Q: What does r2SCAN-D4/SMD//B3LYP-D4 with no outer waters and a literature proton hydration energy give for the aqueous redox pair [Cu(C3H4N2)3(H2O)2]²⁺ / [Cu(C3H4N2)3]⁺ + 2 H2O (ligand, in any protonation state: imidazole) (remark: the same calculation in ωB97M-V/SMD missed its lab check; the method's mean absolute error on like measurements is 0.26 V)?
A: The standard reduction potential vs SHE is 0.17 V.

Q: What does harmonic transition-state theory on r2SCAN+rVV10//rev-vdW-DF2 give for the reaction MoCp(CO)2(NO)* + O* → Mo(CO)2(NO)* + cyclo[CH(O)CHCHCHCH]* on Mo(111) (remark: the same calculation in rev-vdW-DF2 missed its lab check on barriers; an adsorbate's ring lies on the surface, and has nearly left its metal; the path's real top is probably higher; only an estimate, as no saddle converged)?
A: The log10 of the forward rate constant in s⁻¹ (200 °C, per site at unit coverages) is -12.8, the log10 of the forward rate constant in s⁻¹ (300 °C, per site at unit coverages) is -8.5 and the log10 of the forward rate constant in s⁻¹ (400 °C, per site at unit coverages) is -5.4.

Task: estimate the r2SCAN+rVV10 result for the etch step *RuOCl + *Cl → RuOCl2(g) (the Ru is an adatom, and takes Cl from the terrace) on Ru(10-10) + 6.5 Cl nm⁻² (terrace) (0.92 nm² cell) (remark: not checked against measurements; r2SCAN+rVV10's magnetism here may be an artefact; the saddle may be that of another motion).
Answer: activation barrier 0.42 eV and reverse barrier (from the adsorbed products) 0.04 eV

Q: What does r2SCAN meta-GGA give for the Al–Hf complex (AlLa–HfLa) in A-lanthanum oxide (charge -1, C1 symmetry, local vibrational mode: the 4th highest of 4 found about its light atoms, mainly a stretch of O-Al) (remark: its lab check passed, but had no case like this)?
A: The isotope shift of the harmonic wavenumber (¹⁸O in place of ¹⁶O at an O 1.83 Å from the defect's Al) is -15.4 cm-1.

Task: estimate the CCSD(T)//ωB97X-D3(BJ) result for the gas-phase dissociative ionization e⁻ + 4-MeOC6H4NH2 → C7H8NO (SMILES COc1ccc([NH])cc1) + H⁺ + 2 e⁻ (parent molecule: 4-methoxyaniline).
Answer: thermochemical threshold energy at 0 K 17.34 eV

Q: What does rev-vdW-DF2 give for the band of the antisymmetric C-H stretch of CH2 bonded to C and Ir (one mode per cell) at the reacting site after the step Pt(MeCp)Me3 → C9H15Pt* + H* (Pt(MeCp)Me3 dissociates at a C-H bond of the ring's methyl) on Ir(111), with a quarter layer of O in fcc hollows (2×2) (1.0 nm² cell) (remark: not checked against measurements; the product may have lower forms)?
A: The infrared intensity (per cell, field normal to the surface) is 1.7 km/mol.

Task: estimate the DD-r2SCAN result for a vacancy of Hf in HfZrO4 (Pc) (net spin 1 μB at charge -3 and 0 μB at charge -4) (remark: one charge is never the lowest (negative U)).
Answer: mass-weighted displacement ΔQ between the charge states (-3/-4) 3.44 amu^½ Å and largest displacement of an atom between the charge states (-3/-4) 0.30 Å

Task: estimate the HSE06 hybrid DFT result for the Al–B complex (AlB–BN) in h-boron nitride (P6_3/mmc, #194) (at the measured lattice, charge +1, spin 1/2, about Cs symmetry, nucleus: N with 3 B at 1.51 Å and 1 Al at 1.99 Å, 3.87 Å from the atom with the most spin).
Answer: isotropic ¹⁴N hyperfine coupling a 3.01 MHz, axial ¹⁴N hyperfine coupling b (A∥ = a + 2b) 0.69 MHz, quadrupole coupling eQVzz/h of ¹⁴N 0.35 MHz, field-gradient asymmetry η 0.03, net spin on the atom (in its Voronoi cell) 0.011 electrons and net s spin on the atom (in its PAW sphere) 0.001 electrons

Q: What does r2SCAN meta-GGA give for the Zr–vacancy complex (ZrSi–VO) in α-quartz silica (net spin 1 μB at charge +1 and 0 μB at charge 0) (remark: one charge is never the lowest (negative U))?
A: The mass-weighted displacement ΔQ between the charge states (+1/0) is 2.35 amu^½ Å and the largest displacement of an atom between the charge states (+1/0) is 0.30 Å.

Q: What does HSE06 (partly with r2SCAN force constants) + T-matrix and Boltzmann transport give for a substitutional P impurity at the O site (PO) in alpha-gallium oxide (R-3c, #167) (charge +5, P relaxed off the site, like an interstitial beside a vacancy, no free-carrier scattering, 1e20 defects/cm³, 300 K, relaxation-time approximation) (remark: the same calculation in r2SCAN missed its lab check on dopants that give free carriers; the defect's scattering is probably a little low)?
A: The phonon frequency (below which 50% of the heat is carried) is 2.1 THz and the phonon mean free path (below which 50% of the heat is carried) is 40 nm.

Q: What does DD-PBE0 on HSE06 geometries give for the Ga–Li complex (GaAl–LiAl) in wurtzite aluminum nitride (charge 0, spin 1, about Cs symmetry)?
A: The net spin on all the Al atoms is 0.00 electrons, the net spin on all the Ga atoms is 0.00 electrons, the net spin on all the Li atoms is 0.06 electrons and the net spin on all the N atoms is 1.94 electrons.

Task: estimate the LC-ωPBE-D3(BJ)/SMD//B3LYP-D4 result for Si–Si bond breaking by F⁻ attack on Si(SiH3)F2-SiH3 in water (cluster model for Si) (1 further explicit water, etchant at 1 mol/L, associative path) (remark: this method missed its lab check; no saddle was found, so a constrained structure stands in for it; in ωB97M-V/SMD it lies below a neighboring minimum, so is no barrier from that side; with so few waters the separated reactants lie too high, so the etchant seems too reactive).
Answer: Gibbs energy of the first transition state relative to the separated reactants (Si-F forms, 25 °C) 29.5 kJ/mol and Gibbs energy of the second transition state relative to the separated reactants (Si-Si breaks, 25 °C) 27.1 kJ/mol

Task: estimate the ωB97M-V//ωB97X-D3(BJ) result for gaseous La(NEtMe)2(OH) (name: bis(ethylmethylamido)(hydroxo)lanthanum).
Answer: N 2p share of the orbital emptied by vertical ionization 71 %, H 1s share of the orbital emptied by vertical ionization 18 %, La 5d share of the orbital emptied by vertical ionization 6 % and root-mean-square radius of the orbital emptied by vertical ionization 1.6 Å

Q: What does harmonic transition-state theory on rev-vdW-DF2 give for SiH3SiH2(ads) → SiH3(ads) + SiH2(ads) on Mo3Si(110) (Si termination, Si precoverage 14.8 nm⁻²) (1.35 nm² cell) (remark: this method missed its lab check on clean surfaces' barriers; the layer has a lower arrangement that the search missed)?
A: The log10 of the forward rate constant in s⁻¹ (200 °C) is 2.2, the log10 of the forward rate constant in s⁻¹ (300 °C) is 3.9 and the log10 of the forward rate constant in s⁻¹ (400 °C) is 5.2.

Task: estimate the r2SCAN ΔSCF on HSE06 geometries result for a Si atom (bonded to 1 O at 1.63 Å, 1 C at 1.86 Å and 2 Ge at 2.37 Å; bonded to the added C; 0.4 Å into the Si0.75Ge0.25 from the Si0.75Ge0.25/SiO2 interface at the channel's lower face) at a Si dangling bond (backed by two Ge and one O) with added CH3 (charge 0; 1.1 Å into the amorphous SiO2 from the Si0.75Ge0.25/SiO2 interface at the channel's lower face) in a stack of HfO2/SiO2 on Si0.75Ge0.25(001) strained to Si (remark: atoms' shifts narrowly missed their lab check; one small model of the interface; the alloy is an ordered stand-in; the frozen core made Si's shifts 12% too large in test molecules).
Answer: core-level Si 2p binding-energy shift (relative to the same atom without the defect) -0.09 eV

Task: estimate the r2SCAN+rVV10 result for an isolated Au adatom on Cu(110) under 3% biaxial compressive strain (remark: not checked against measurements).
Answer: hopping diffusion barrier in the easiest direction 0.417 eV, hopping diffusion barrier in the second easiest direction 0.972 eV and barrier for exchange with a surface atom 0.243 eV

Q: What does r2SCAN+rVV10 on r2SCAN geometries give for cleavage on the (110) plane of BeSe (F-43m) (cut between atomic planes 1.83 Å apart, with Be and Se outermost on both sides) (remark: not checked against measurements)?
A: The relaxed work of separation (both faces together, in the 1×1 cell) is 1.417 J/m², the rigid work of separation (both faces together, unrelaxed) is 2.40 J/m² and the peak traction (in rigid separation, estimated at r2SCAN's peak opening) is 16.1 GPa.

Q: What does r2SCAN+rVV10 give for a free-standing (001) film of 6 cation layers cut from monoclinic (P21/c) Hf0.5Zr0.5O2 (Hf and Zr in alternate planes, 2×1 cell, bare, doped with 1 La for Hf and 1 F for O per 53 Å² cell, dopants in the middle layers) (remark: not checked against measurements; its sign can depend on which middle layer the dopants took)?
A: The change on doping in the vacuum-level step (face with the higher vacuum level before doping minus face with the lower vacuum level before doping) is -0.04 eV.

Task: estimate the LC-ωPBE-D3(BJ)/SMD//B3LYP-D4 result for the aqueous cleavage of the Ta-O bond of TaO(OH)2-OTaO(OH)2 (a cluster model of Ta2O5) by water (3 further explicit waters, in pure water, hydrolysis) (remark: this method missed its lab check; the change with temperature is unreliable; the metal has fewer neighbors than in many solids, so may react far more easily than its film; the metal may hold too few waters; ωB97M-V's barriers on metals are below measured ones; forms with a further bridge, which can be much lower, were left out).
Answer: log10 of the Eyring rate per bond in s⁻¹ (80 °C, in pure water) 4.4 and log10 of the Eyring rate per bond in s⁻¹ (160 °C, in pure water) 5.9

Task: estimate the transition-state theory with Eckart tunneling on CCSD(T)//ωB97X-D3(BJ) result for the gas-phase protolysis WCl2F3 + HF → WClF4 + HCl (remark: the same calculation in ωB97M-V missed its lab check on rates; overstated, as the saddle lies below the reactants; strong spin-orbit coupling is left out; its basis overbinds saddles with such heavy atoms, so the barrier is probably too low).
Answer: log10 of the rate constant in cm³ molecule⁻¹ s⁻¹ (100 °C, high-pressure limit) -12.2, log10 of the rate constant in cm³ molecule⁻¹ s⁻¹ (200 °C, high-pressure limit) -12.5, log10 of the rate constant in cm³ molecule⁻¹ s⁻¹ (300 °C, high-pressure limit) -12.7 and log10 of the rate constant in cm³ molecule⁻¹ s⁻¹ (400 °C, high-pressure limit) -12.8

Task: estimate the PBEsol on HSE06 geometries result for W in an interstitial position (W_i) in zinc-blende GeSi (F-43m, #216) (an ordered alloy, charge +1, spin 1/2, about C3v symmetry, nucleus: W with 4 Si at 2.44 to 2.52 Å and 6 Ge at 2.79 to 2.87 Å, part of the defect and with the most spin) (remark: transition-metal guests' couplings missed their lab check; sensitive to the k-mesh; much of the isotropic part may be the PAW potential's error; the PAW potential made test molecules' isotropic parts too large; rough, as it's sensitive to the k-mesh; the orbital term is left out, and may be large; the isotropic part lacks core polarization).
Answer: isotropic ¹⁸³W hyperfine coupling a 3.29 MHz

Q: What does LDA + Kubo-Greenwood on PBEsol geometries give for P randomly substituted for Al in NiAl (nickel monoaluminide) (Pm-3m, #221) (6.1 per 100 lattice sites, or 12% of the Al sites, atoms at rest, averaged over directions)?
A: The residual resistivity is 22.4 μΩ cm and the residual resistivity per defect concentration is 3.7 μΩ cm per % of sites.

Task: estimate the r2SCAN on HSE06 geometries result for Rh in an interstitial position (Rh_i) in m-hafnium oxide (charge +2, spin 1/2, about Ci symmetry, nucleus: O with 4 Hf at 2.18 to 2.28 Å, 2.61 Å from the atom with the most spin, mean of 2 alike) (remark: the sign means little, as η is near 1).
Answer: quadrupole coupling eQVzz/h of ¹⁷O -1.82 MHz

Q: What does r2SCAN meta-GGA give for low-density a-InGaZnO4 (5.53 g/cm³) with interstitial H (charge +1, as a hydroxyl whose O is bonded to Zn at 1.96 Å, Ga at 2.10 Å, Zn at 2.40 Å, with the next O 2.2 Å from H) (remark: a learned potential made the glass; this method's wavenumbers just missed their lab check)?
A: The harmonic O-H stretch wavenumber is 3603 cm-1, the O-H bond length is 0.973 Å and the Bader charge of H is 0.58 e.